tetragonal Ba4SrAu2O8 [I4/mmm]; LDA (remark: doubtful: it includes the strain energy of another functional's geometry); ΔH_mix relative to Ba5Au2O8 (I4/mmm) and Sr5Au2O8 (I4/mmm): 35.43 meV/atom